Calculated properties

K2PbNi(NO2)6 in Fm-3 / r²SCAN+U / first moment of the normalized potassium partial phonon density of states: 77 1/cm / first moment of the normalized lead partial phonon density of states: 76 1/cm / first moment of the normalized nickel partial phonon density of states: 221 1/cm / first moment of the normalized nitrogen partial phonon density of states: 744 1/cm / first moment of the normalized oxygen partial phonon density of states: 427 1/cm
ScNbSi2O8 in I-4m2 / r²SCAN / first moment of the normalized scandium partial phonon density of states: 292 1/cm / first moment of the normalized niobium partial phonon density of states: 260 1/cm / first moment of the normalized silicon partial phonon density of states: 594 1/cm / first moment of the normalized oxygen partial phonon density of states: 510 1/cm
MgZn2-type Cu2Cd / r²SCAN / first moment of the normalized copper partial phonon density of states: 153 1/cm / first moment of the normalized cadmium partial phonon density of states: 98 1/cm
L12 TiPd3 / r²SCAN / first moment of the normalized titanium partial phonon density of states: 177 1/cm / first moment of the normalized palladium partial phonon density of states: 149 1/cm
Ag2SnF7 in C2/c / r²SCAN / first moment of the normalized silver partial phonon density of states: 112 1/cm / first moment of the normalized tin partial phonon density of states: 208 1/cm / first moment of the normalized fluorine partial phonon density of states: 284 1/cm
Mn3As in Cmcm / r²SCAN / first moment of the normalized manganese partial phonon density of states: 161 1/cm / first moment of the normalized arsenic partial phonon density of states: 162 1/cm
ordered InSb0.25As0.75 in P-43m / r²SCAN+rVV10 / first moment of the normalized indium partial phonon density of states: 118 1/cm / first moment of the normalized antimony partial phonon density of states: 131 1/cm / first moment of the normalized arsenic partial phonon density of states: 167 1/cm
BiP4O12 in C2/c / r²SCAN / first moment of the normalized bismuth partial phonon density of states: 103 1/cm / first moment of the normalized phosphorus partial phonon density of states: 603 1/cm / first moment of the normalized oxygen partial phonon density of states: 511 1/cm